DFT results

Formula & Symmetry & Theory & Result \\
\hline
K$_{4}$PtO$_{4}$ & C2/m, #12 & r²SCAN & m*$_{h}$,a 17 m_0; effective mass of holes in the b direction 29 m_0 \\
HfNbIr$_{2}$ & P4/mmm, #123 & r²SCAN & Drude plasma frequency 6.25 eV; rms electron group velocity at E$_{F}$ 5.63 ×10⁵ m/s; bulk resistivity × electron mean free path 7.94 ×10⁻¹⁶ Ω m²; minimum plasma frequency 6.06 eV; ω$_{p}$,max 6.35 eV; product of bulk resistivity and mean free path (ρ$_{0λ}$) along the optimal axis 7.43 ×10⁻¹⁶ Ω m² \\